[r2SCAN+rVV10] amorphous Si₂N₂O surface with 1.7 NH₂/nm², 3.4 OH/nm² and 3.4 NH/nm², etch step (*N)(*O)2Si(NH2) + HF(g) + H2O(g) → (*N)(*O)SiF(NH2) + *OH + H2O(g) (HF breaking the Si-O back bond, with H2O as the proton's relay), attack on the 1.63 Å bond of the Si with pre-reaction bonds to O (1.63, 1.64 Å) and N (1.71, 1.72 Å), in a cell of 1.18 nm² (remark: its edge-sharing tetrahedra may be unusually reactive; one patch of a glass that a learned potential made; one site of one small amorphous model; the surface is metastable, as it has a lower form): length of the newly formed Si–F bond in the product = 1.60 Å, length of the newly formed O–H bond in the product = 0.97 Å